Within TASK, O vacancy with added S near the amorphous SiO₂/amorphous InGaZnO₄ interface (model 2) (0.4 angstroms inside the SiO₂ (amorphous) from interface 1) (remark: one site in one model; shallow levels aren't counted; includes a wider rearrangement of the stack) is found to have an equilibrium charge state for EF = E_VBM of a-InGaZnO₄ of 3 e and a stable charge state at the CBM of amorphous InGaZnO₄ of 0.00 e. V_O–S complex near the a-Al₂O₃/a-InGaZnO₄ interface (2.4 angstroms inside the InGaZnO₄ (amorphous) from interface 1) was studied in hybrid DFT (HSE06) (remark: one site in one model; shallow levels aren't counted; includes a wider rearrangement of the stack), where its equilibrium charge state for EF = E_VBM of a-InGaZnO₄ equals 4 e and its stable charge state at the CBM of amorphous InGaZnO₄ equals 0.00 e.